Computed values

## non-crystalline Al<sub>2</sub>O<sub>3</sub> with 7.2 surface OH groups per square nanometer, reaction C2H5S* + H2 → EtSH + H* at a full inhibitor layer of ethanethiol (bound by EtSH + OH* → C2H5S* + H2O; 4.5 per nm²), 1.11 nm² cell, gas at 10 Pa
transition-state theory on optB88-vdW//r2SCAN+rVV10 results
remark: r2SCAN+rVV10 missed its lab check on layers' densities and losses; an approximate top, which may be no true saddle; one patch of a glass that a learned potential made; the slab has a lower form
lg(r<sub>net</sub> / s⁻¹) per site, competing pathways excluded, T = 150 °C: -15.7
lg(r<sub>net</sub> / s⁻¹) per site, competing pathways excluded, T = 250 °C: -12.3
lg(r<sub>net</sub> / s⁻¹) per site, competing pathways excluded, T = 350 °C: -10.0
lg(r<sub>net</sub> / s⁻¹) per site, competing pathways excluded, T = 450 °C: -8.3

## bare TiN(100), reaction [C4H10O3P]* + Ru(chd)(CO)3 → [C4H10O3P]Ru(chd)(CO)2* + CO (Ru(chd)(CO)3 = tricarbonyl(1,3-cyclohexadiene)ruthenium) at a full inhibitor layer of butylphosphonic acid (bound by BuPO3H2 → PC4H10O3* + ½ H2; 5.6 per nm²), 1.78 nm² cell, gas at 10 Pa
transition-state theory on rev-vdW-DF2//r2SCAN+rVV10 results
remark: not checked against measurements; from a constrained structure, not a true saddle; its electronic state is in doubt; the final products' energy is unknown; with estimated vibrations
lg(r<sub>net</sub> / s⁻¹) per site, competing pathways excluded, T = 150 °C: -99.3
lg(r<sub>net</sub> / s⁻¹) per site, competing pathways excluded, T = 250 °C: -80.9
lg(r<sub>net</sub> / s⁻¹) per site, competing pathways excluded, T = 350 °C: -68.3

## amorphous Si<sub>3</sub>N<sub>4</sub> film surface with NH<sub>2</sub> and NH site densities of 4.3 and 4.3 nm⁻², respectively, reaction C2H3O2* + H2O → AcOH + OH* at a full inhibitor layer of acetic acid (bound by AcOH + NH2* → C2H3O2* + NH3; 4.3 per nm²), 1.16 nm² cell, gas at 10 Pa
transition-state theory on optB88-vdW//r2SCAN+rVV10 results
remark: r2SCAN+rVV10 missed its lab check on layers' densities and losses; its edge-sharing tetrahedra may be unusually reactive; one patch of a glass that a learned potential made; the loss may only thin the layer; the saddle covers only part of the step; the slab has a lower form; the top comes before the co-reactant splits
lg(r<sub>net</sub> / s⁻¹) per site, competing pathways excluded, T = 150 °C: -4.5
lg(r<sub>net</sub> / s⁻¹) per site, competing pathways excluded, T = 250 °C: -3.7
lg(r<sub>net</sub> / s⁻¹) per site, competing pathways excluded, T = 350 °C: -3.1
lg(r<sub>net</sub> / s⁻¹) per site, competing pathways excluded, T = 450 °C: -2.7

## bare tungsten(110), reaction Mo(CO)6 → Mo(CO)5* + CO* at a full inhibitor layer of acetylacetone (enol) (bound by Hacac → C5H7O2* + ½ H2; 2.7 per nm²), 1.48 nm² cell, gas at 10 Pa
transition-state theory on optB88-vdW//r2SCAN+rVV10 results
remark: not checked against measurements; from a constrained structure, not a true saddle; other bonds change too; the inhibitors move aside, over an unknown barrier; the product can fall back, so it assumes a further step that takes 1 s; the top may be a constrained point on the way into the layer; with estimated vibrations
lg(r<sub>net</sub> / s⁻¹) per site, competing pathways excluded, T = 150 °C: -25.8
lg(r<sub>net</sub> / s⁻¹) per site, competing pathways excluded, T = 250 °C: -21.3
lg(r<sub>net</sub> / s⁻¹) per site, competing pathways excluded, T = 350 °C: -19.4

## non-crystalline SiO<sub>2</sub> with 4.1 surface OH groups per square nanometer, reaction [CHO2]* + MoCl5 → Cl* + [CHO2]MoCl4 at a full inhibitor layer of HCOOH (bound by HCOOH + OH* → CHO2* + H2O; 4.1 per nm²), less one molecule per cell,, 1.45 nm² cell, gas at 10 Pa
transition-state theory on rev-vdW-DF2//r2SCAN+rVV10 results
remark: not checked against measurements; a higher saddle may lie on the way; an unconfirmed saddle; one patch of a glass that a learned potential made; the separated products may be too high; the slab has a lower form; with estimated vibrations
lg(r<sub>net</sub> / s⁻¹) per site, competing pathways excluded, T = 250 °C: -4.9
lg(r<sub>net</sub> / s⁻¹) per site, competing pathways excluded, T = 400 °C: -4.2
lg(r<sub>net</sub> / s⁻¹) per site, competing pathways excluded, T = 550 °C: -3.7

## bare Mo(110), reaction EtSH → C2H5S* + H* (EtSH = ethanethiol), 1.12 nm² cell, gas at 10 Pa
transition-state theory on r2SCAN+rVV10 results
remark: this method missed its lab check on sticking probabilities; an upper limit; no saddle was found
lg(r<sub>net</sub> / s⁻¹) per site, competing pathways excluded, T = 150 °C: 4.5
lg(r<sub>net</sub> / s⁻¹) per site, competing pathways excluded, T = 250 °C: 4.5
lg(r<sub>net</sub> / s⁻¹) per site, competing pathways excluded, T = 350 °C: 4.4
lg(r<sub>net</sub> / s⁻¹) per site, competing pathways excluded, T = 450 °C: 4.4

## amorphous WO3 with 4.1 OH per nm² (a model of tungsten's native oxide), reaction Hf(OtBu)4 → Hf(OtBu)3* + OtBu* (Hf(OtBu)4 = tetrakis(tert-butoxo)hafnium), 1.46 nm² cell, gas at 10 Pa
transition-state theory on rev-vdW-DF2//r2SCAN+rVV10 results
remark: this method missed its lab check on sticking probabilities; a higher saddle may lie on the way; one patch of a glass that a learned potential made; the product can fall back, so it assumes a further step that takes 1 s; with estimated vibrations
lg(r<sub>net</sub> / s⁻¹) per site, competing pathways excluded, T = 150 °C: -3.5
lg(r<sub>net</sub> / s⁻¹) per site, competing pathways excluded, T = 250 °C: -6.4
lg(r<sub>net</sub> / s⁻¹) per site, competing pathways excluded, T = 350 °C: -8.4
lg(r<sub>net</sub> / s⁻¹) per site, competing pathways excluded, T = 450 °C: -9.8

## bare copper(111), reaction HfCp(NMe2)3 → Hf(C5H5)(NMe2)2* + NMe2* (HfCp(NMe2)3 = (cyclopentadienyl)tris(dimethylamido)hafnium) at a full inhibitor layer of benzenethiol (bound by PhSH → C6H5S* + ½ H2; 5.4 per nm²), less one molecule per cell,, 1.48 nm² cell, gas at 10 Pa
transition-state theory on rev-vdW-DF2//r2SCAN+rVV10 results
remark: not checked against measurements; a surface atom is drawn up, over an unknown barrier; from a constrained structure, not a true saddle; the final products' energy is unknown; the inhibitors move aside, over an unknown barrier; with estimated vibrations
lg(r<sub>net</sub> / s⁻¹) per site, competing pathways excluded, T = 150 °C: -42.4
lg(r<sub>net</sub> / s⁻¹) per site, competing pathways excluded, T = 250 °C: -35.4
lg(r<sub>net</sub> / s⁻¹) per site, competing pathways excluded, T = 350 °C: -30.6

## model native oxide of Mo: a-MoO<sub>3</sub>, 4.1 OH nm⁻², reaction [C2H3O2]* + Ru(tmm)(CO)3 → [C2H3O2]Ru(tmm)(CO)2* + CO (Ru(tmm)(CO)3 = tricarbonyl(trimethylenemethane)ruthenium) at a full inhibitor layer of acetic acid (bound by AcOH + OH* → C2H3O2* + H2O; 4.1 per nm²), less one molecule per cell,, 1.46 nm² cell, gas at 10 Pa
transition-state theory on HSE06-D3(BJ)//r2SCAN+rVV10 results
remark: not checked against measurements; a structure isn't fully relaxed; an unconfirmed saddle; one patch of a glass that a learned potential made; the reference layer relaxed to a lower form; with estimated vibrations
lg(r<sub>net</sub> / s⁻¹) per site, competing pathways excluded, T = 150 °C: -16.3
lg(r<sub>net</sub> / s⁻¹) per site, competing pathways excluded, T = 250 °C: -13.3
lg(r<sub>net</sub> / s⁻¹) per site, competing pathways excluded, T = 350 °C: -11.2

## non-crystalline HfO<sub>2</sub> with 6.7 surface OH groups per square nanometer, reaction C6H11* + H2 → C6H12 + H* at a full inhibitor layer of 3-hexyne (bound by hexyne + H* → C6H11*; 2.5 per nm²), 1.19 nm² cell, gas at 10 Pa
transition-state theory on r2SCAN+rVV10 results
remark: this method missed its lab check on layers' densities and losses; a higher saddle may lie on the way; one patch of a glass that a learned potential made; with estimated vibrations
lg(r<sub>net</sub> / s⁻¹) per site, competing pathways excluded, T = 150 °C: -30.9
lg(r<sub>net</sub> / s⁻¹) per site, competing pathways excluded, T = 250 °C: -24.4
lg(r<sub>net</sub> / s⁻¹) per site, competing pathways excluded, T = 350 °C: -20.0
lg(r<sub>net</sub> / s⁻¹) per site, competing pathways excluded, T = 450 °C: -16.8

## silicon (100) surface, 2×1 dimer reconstruction, with one hydrogen atom on each dimer atom, reaction Ru(tmm)(CO)3 → Ru(tmm)(CO)2* + CO (Ru(tmm)(CO)3 = tricarbonyl(trimethylenemethane)ruthenium) at a full inhibitor layer of butylphosphonic acid (bound by BuPO3H2 + H* → PC4H10O3* + H2; 5.1 per nm²), less one molecule per cell,, 1.18 nm² cell, gas at 10 Pa
transition-state theory on HSE06-D3(BJ)//r2SCAN+rVV10 results
remark: not checked against measurements; from a constrained structure, not a true saddle; the final products' energy is unknown; with estimated vibrations
lg(r<sub>net</sub> / s⁻¹) per site, competing pathways excluded, T = 150 °C: -69.0
lg(r<sub>net</sub> / s⁻¹) per site, competing pathways excluded, T = 250 °C: -55.7
lg(r<sub>net</sub> / s⁻¹) per site, competing pathways excluded, T = 350 °C: -46.6

## a-Si<sub>2</sub>N<sub>2</sub>O (NH<sub>2</sub>: 1.7 nm⁻², OH: 3.4 nm⁻², NH: 3.4 nm⁻²), reaction N-H* + GeCl4 → N-GeCl3* + HCl, 1.18 nm² cell, gas at 10 Pa
transition-state theory on rev-vdW-DF2//r2SCAN+rVV10 results
remark: this method missed its lab check on sticking probabilities; includes a surface proton's move; its edge-sharing tetrahedra may be unusually reactive; one patch of a glass that a learned potential made; the slab has a lower form
lg(r<sub>net</sub> / s⁻¹) per site, competing pathways excluded, T = 150 °C: -2.4
lg(r<sub>net</sub> / s⁻¹) per site, competing pathways excluded, T = 250 °C: -2.1
lg(r<sub>net</sub> / s⁻¹) per site, competing pathways excluded, T = 350 °C: -1.9
lg(r<sub>net</sub> / s⁻¹) per site, competing pathways excluded, T = 450 °C: -1.8

## non-crystalline TiO<sub>2</sub> with 4.1 surface OH groups per square nanometer, reaction C3H9Si* + H2O → C3H10OSi + H* at a full inhibitor layer of (dimethylamino)trimethylsilane (bound by SiMe3(NMe2) + H* → SiC3H9* + C2H7N; 3.4 per nm²), 1.46 nm² cell, gas at 10 Pa
transition-state theory on ωB97M-V//r2SCAN+rVV10 results
remark: r2SCAN+rVV10 missed its lab check on layers' densities and losses; one patch of a glass that a learned potential made; with estimated vibrations
lg(r<sub>net</sub> / s⁻¹) per site, competing pathways excluded, T = 150 °C: -10.1
lg(r<sub>net</sub> / s⁻¹) per site, competing pathways excluded, T = 250 °C: -8.0
lg(r<sub>net</sub> / s⁻¹) per site, competing pathways excluded, T = 350 °C: -6.6
lg(r<sub>net</sub> / s⁻¹) per site, competing pathways excluded, T = 450 °C: -5.6

## Cu<sub>2</sub>O(100) with 5.6×10¹⁴ cm⁻² bridging OH (copper native oxide model), reaction O-H* + Ru(cymene)(chd) → O-Ru(chd)(cymene·H)* (Ru(cymene)(chd) = (1,3-cyclohexadiene)(p-cymene)ruthenium), 1.43 nm² cell, gas at 10 Pa
transition-state theory on rev-vdW-DF2//r2SCAN+rVV10 results
remark: this method missed its lab check on sticking probabilities; a lower path may exist; crowded by its periodic images; the product can fall back, so it assumes a further step that takes 1 s; with estimated vibrations
lg(r<sub>net</sub> / s⁻¹) per site, competing pathways excluded, T = 150 °C: -21.1
lg(r<sub>net</sub> / s⁻¹) per site, competing pathways excluded, T = 250 °C: -20.3
lg(r<sub>net</sub> / s⁻¹) per site, competing pathways excluded, T = 350 °C: -19.7
lg(r<sub>net</sub> / s⁻¹) per site, competing pathways excluded, T = 450 °C: -19.2

## hydroxylated m-ZrO<sub>2</sub>(-111) with 4.5 bridging OH/nm², reaction [C4H10O3P]H* + MoO2Cl2 → [C4H10O3P]MoO2Cl* + HCl at a full inhibitor layer of butylphosphonic acid (bound by BuPO3H2 + OH* → PC4H10O3* + H2O; 4.5 per nm²), 1.33 nm² cell, gas at 10 Pa
transition-state theory on rev-vdW-DF2//r2SCAN+rVV10 results
remark: not checked against measurements; a chelated product may be lower; an unconfirmed saddle; the reference layer relaxed to a lower form; the separated products may be too high; with estimated vibrations
lg(r<sub>net</sub> / s⁻¹) per site, competing pathways excluded, T = 250 °C: -4.9
lg(r<sub>net</sub> / s⁻¹) per site, competing pathways excluded, T = 400 °C: -3.9
lg(r<sub>net</sub> / s⁻¹) per site, competing pathways excluded, T = 550 °C: -3.2

## bare Ru(0001), reaction [C5H8N]* + Ru(EtCp)2 → EtCp* + [C5H8N]Ru(EtCp)* (Ru(EtCp)2 = bis(ethylcyclopentadienyl)ruthenium) at a full inhibitor layer of pentanenitrile (bound by BuCN → C5H8N* + ½ H2; 2.5 per nm²), 1.57 nm² cell, gas at 10 Pa
transition-state theory on rev-vdW-DF2//r2SCAN+rVV10 results
remark: not checked against measurements; from a constrained structure, not a true saddle; the final products' energy is unknown; with estimated vibrations
lg(r<sub>net</sub> / s⁻¹) per site, competing pathways excluded, T = 150 °C: -41.1
lg(r<sub>net</sub> / s⁻¹) per site, competing pathways excluded, T = 250 °C: -33.5
lg(r<sub>net</sub> / s⁻¹) per site, competing pathways excluded, T = 350 °C: -28.4

## non-crystalline InGaZnO<sub>4</sub> with 6.9 surface OH groups per square nanometer, reaction O-H* + Ru(tmm)(CO)3 → O-Ru(CO)3(tmm·H)* (Ru(tmm)(CO)3 = tricarbonyl(trimethylenemethane)ruthenium) at a full inhibitor layer of butanethiol (bound by BuSH + OH* → C4H9S* + H2O; 5.2 per nm²), less one molecule per cell,, 1.16 nm² cell, gas at 10 Pa
transition-state theory on optB88-vdW//r2SCAN+rVV10 results
remark: not checked against measurements; a higher saddle may lie on the way; from a constrained structure, not a true saddle; one patch of a glass that a learned potential made; the product can fall back, so it assumes a further step that takes 1 s; the slab has a lower form; with estimated vibrations
lg(r<sub>net</sub> / s⁻¹) per site, competing pathways excluded, T = 150 °C: -36.1
lg(r<sub>net</sub> / s⁻¹) per site, competing pathways excluded, T = 250 °C: -31.8
lg(r<sub>net</sub> / s⁻¹) per site, competing pathways excluded, T = 350 °C: -28.9

## bare Co(0001), reaction [C2H3O2]* + MoO2Cl2 → Cl* + [C2H3O2]MoO2Cl* at a full inhibitor layer of acetic acid (bound by AcOH → C2H3O2* + ½ H2; 6.8 per nm²), 1.47 nm² cell, gas at 10 Pa
transition-state theory on r2SCAN+rVV10 results
remark: not checked against measurements; no saddle was found; the adsorbed precursor is ionized, so this holds only at about one per cell; the product can fall back, so it assumes a further step that takes 1 s; the products lie above the transition state; with estimated vibrations
lg(r<sub>net</sub> / s⁻¹) per site, competing pathways excluded, T = 250 °C: -9.3
lg(r<sub>net</sub> / s⁻¹) per site, competing pathways excluded, T = 400 °C: -10.2
lg(r<sub>net</sub> / s⁻¹) per site, competing pathways excluded, T = 550 °C: -10.8

## non-crystalline Ta<sub>2</sub>O<sub>5</sub> with 4.7 surface OH groups per square nanometer, reaction Ru(tmm)(CO)3 → Ru(tmm)(CO)2* + CO (Ru(tmm)(CO)3 = tricarbonyl(trimethylenemethane)ruthenium) at a full inhibitor layer of acetylacetone (enol) (bound by Hacac + OH* → C5H7O2* + H2O; 3.1 per nm²), less one molecule per cell,, 1.27 nm² cell, gas at 10 Pa
transition-state theory on r2SCAN+rVV10 results
remark: not checked against measurements; an unconfirmed saddle; one patch of a glass that a learned potential made; the slab has a lower form; with estimated vibrations
lg(r<sub>net</sub> / s⁻¹) per site, competing pathways excluded, T = 150 °C: -9.7
lg(r<sub>net</sub> / s⁻¹) per site, competing pathways excluded, T = 250 °C: -7.8
lg(r<sub>net</sub> / s⁻¹) per site, competing pathways excluded, T = 350 °C: -6.4